DFT results

We ran GFN1-xTB (tight binding) on Ge1 Ni4 Si3 (space group Pm) (under biaxial strain of -2.25% in the (010) plane, other dimensions fixed) (remark: doubtful: it relaxed to a cell whose proportions differ from the given one's by over 8%) and found that its energy relative to the unstrained cell is 9.574 meV/atom and its mean in-plane stress, positive in tension is -5.276 GPa. When Ga1 In1 N2 (space group Cm) is calculated with GFN1-xTB (tight binding), the volume is 14.9 Å³ per atom. We ran r²SCAN on Al3 Ir1 Nb1 Ru4 Ti1 (space group Amm2) and found that its volume is 14.2 Å³ per atom. When Mo1 Si1 (space group P213) is calculated with GGA-PBEsol, the volume is 14.2 Å³ per atom.